{"compound": "interstitial-type C defect near the boundary of non-crystalline SiO2 on non-crystalline InGaZnO4", "system": "1.4 Å into the amorphous InGaZnO4 from interface 2, bonded to 1 Ga + 2 O at charge +2, bonded to 2 O + 1 Zn at charge 0", "method": "hybrid DFT (HSE06)", "remark": "one site in one model; one charge is only metastable; the glass itself may hold the carrier; includes a wider rearrangement of the stack; not converged with the cell's size; this method missed its lab check; includes rebonding", "vertical level above valence band of amorphous InGaZnO4 (charge +1 to +2) [eV]": 0.62, "relaxation energy after the vertical transition (charge +1 to +2) [eV]": 2.49, "mass-weighted displacement ΔQ between the charge states (+2/+1) [amu^½ Å]": 11.9}